With hybrid DFT (HSE06), we obtain for the (110) surface of chalcopyrite AgAlS2 (space group I-42d) (ending in S over AgAl, from the bulk band edges) an E_vac − E_CBM of 3.7 eV.